Calculated properties

## triclinic Na4P4O12·4H2O
r2SCAN+rVV10 results
heat of formation: -1.92 eV per atom
experimental value: NaH2PO4 (P21/c): formation enthalpy = -1536.8 kJ/mol, or -1.991 eV/atom (298 K)

## rhombohedral Ti3NbC2 in R-3m, #166
r2SCAN results
heat of formation: -0.67 eV per atom

## L12 TaIr3 in Pm-3m, #221
r2SCAN results
heat of formation: -0.76 eV per atom

## monoclinic Ag2HgSnSe2S2 in Pc, #7
r2SCAN+rVV10 results
heat of formation: -0.28 eV per atom